trigonal Cs-Ti-Bi compound CsTi$_{7}$Bi$_{3}$ (P-3m1, No. 164) was studied in r2SCAN+rVV10, where its shear modulus μ equals 18 GPa and its Young's modulus equals 49 GPa.
Within HSE06, Zn2Sn2AsP3 (C2) is found to have a magnetization M of 0.00 Bohr magnetons per atom.
orthorhombic GdLu$_{2}$H$_{3}$O$_{3}$ (Pnma, No. 62) was studied in r²SCAN, where its shear modulus μ equals 71 GPa and its Young's modulus equals 179 GPa.
hexagonal La-Pd-Bi compound La$_{3}$Pd$_{15}$Bi$_{2}$ (P6$_{3}$/mmc, No. 194) was studied in r²SCAN, where its formation energy from the elements equals -0.57 eV atom⁻¹.
hexagonal gadolinium niobium selenide GdNb$_{4}$Se$_{8}$ (P6$_{3}$/mmc, No. 194) was studied in r²SCAN, where its formation energy from the elements equals -1.26 eV atom⁻¹.
Within r2SCAN+rVV10, KBaCaYTe4 (P2/m) is found to have a magnetization M of 0.00 Bohr magnetons per atom.
Within r2SCAN+D4, a (0001)-oriented surface of trigonal PtGaTe$_{3}$Cl (P-3m1, No. 164) is found to have a specific surface energy of 0.07 J m⁻².
Ti2BO (Cmcm) was studied in r²SCAN, where its formation energy from the elements equals -1.83 eV atom⁻¹.
triclinic lanthanum aluminum bromide LaAlBr$_{6}$ (P-1, No. 2) was studied in r2SCAN+U ΔSCF, scaled to measurement, where its first 4f-to-5d absorption energy E$_{abs}$ of Ce(III) equals 3.55 eV and its Ce³⁺ 5d → 4f emission band position equals 3.39 eV.
A (0001)-oriented surface of trigonal calcium magnesium nitride CaMg$_{2}$N$_{2}$ (P-3m1, No. 164) was studied in r²SCAN, where its VBM depth below vacuum equals 3.23 eV.
tetragonal Sc-Ta-W-Re compound Sc$_{2}$Ta$_{2}$W$_{3}$Re$_{2}$ (I4/mmm, No. 139) was studied in r2SCAN+rVV10, where its bulk elastic modulus equals 170 GPa.
Within r²SCAN, rhombohedral Y$_{2}$Hf$_{2}$N$_{3}$F$_{2}$ (R-3m, No. 166) is found to have a formation energy from the elements of -2.51 eV atom⁻¹.
Zr3InC2Sb (R3m) was studied in GGA-PBEsol, where its magnetization M equals 0.00 Bohr magnetons per atom.
Within r²SCAN, rhombohedral Li$_{20}$Al$_{4}$H$_{7}$F$_{25}$ (R3, No. 146) is found to have a shear modulus μ of 30 GPa and a Young's modulus of 75 GPa.
Within r2SCAN+U, elpasolite Rb$_{2}$NaFeF$_{6}$ is found to have a shear modulus μ of 28 GPa and a Young's modulus of 71 GPa.
Within r²SCAN, trigonal KZr$_{3}$O$_{2}$N$_{2}$ (P-3m1, No. 164) is found to have a bulk elastic modulus of 168 GPa.